Q: What does rev-vdW-DF2//r2SCAN+rVV10 give for the etch step F2(g) → F (on a further Si) + F (on its neighbour Ge and a further Si), with the surface's Ge-Si parted (the first reaction of F2 near the Si-Ge back bond of (*Ge)(*Si)SiF2; once the site has reacted with 1 F2; Ge in place of one of the site's Si neighbours) on dimer-reconstructed Si(100)-(2×1) surface with each dimer atom capped by one F (1.18 nm² surface cell) (remark: r2SCAN+rVV10 missed its lab check on barriers; another bond may react more easily; the saddle may be that of another motion)?
A: The activation barrier (from the adsorbed state) is 0.03 eV, the transition-state energy (relative to the separated reactants) is -0.08 eV, the reverse barrier is 5.43 eV and the overall barrier (largest rise from any state to a later one) is 0.03 eV.